Calculated properties

| formula | space group | case | method | result |
|---|---|---|---|---|
| Sc5 Si1 Te4 | I4/m | Ni on the Si site, site fraction 1/4 | PBEsol | density of states within about 0.4 eV of the Fermi energy 0.518 states/eV per atom |
| In2 Se1 Sn1 | I-42d | (110) slab, slab thickness = 9.0 Å | WC | calculated direct band gap 0.644 eV |
| S8 Sn3 Zr1 | P3m1 | Pb on the Sn site (site 3 of 3), x_Pb = 11.1% | HSE06+D3 | a 3.663 Å; unit-cell edge length c 24.36 Å; average of the 6 shortest interatomic distances from the doping site 2.635 Å; volume change per atom 0.503 % |
| Fe1 Hf4 Si1 | P4/mcc | (101) slab, slab thickness = 6.1 Å | r2SCAN+rVV10 | specific surface energy 2.33 J/m² |